Simulation summary

1. Pnma TiSi(110) on Fm-3m Au(110), fit 4: r2SCAN+rVV10 work of separation 2.57 J/m², shortest distance across 2.40 Å, contact potential -0.986 eV